First-principles data

At the HSE06 hybrid DFT level, interstitial fluorine paired with a fluorine dopant on an oxygen site in monoclinic O2Zr (charge +1, spin 1/2, on the O site with 3 Zr at a mean 2.09 Å, about C1 symmetry, nucleus: Zr with 7 O at 2.06 to 2.32 Å and 1 F at 2.18 Å, 2.24 Å from the atom with the most spin) shows an e²qQ/h (⁹¹Zr) of -26.8 MHz, a quadrupolar asymmetry parameter ηQ of 0.80, a site spin magnetisation (Voronoi-cell integration) of -0.005 electrons, a l = 0 projected spin population in the atom's PAW sphere of -0.001 electrons and an integrated d spin density inside the atomic PAW sphere of -0.005 electrons. According to PBEsol on HSE06 geometries, W on Hf's site next to Y on Zr's site in HfZrO4 [Pc] (polar orthorhombic phase, Hf and Zr in alternate (001) planes, charge -1, spin 1, about C1 symmetry, nucleus: Zr with 7 O at 2.04 to 2.25 Å, 3.44 Å from the atom with the most spin) (remark: not checked against measurements) has an e²qQ/h (⁹¹Zr) of 17.4 MHz.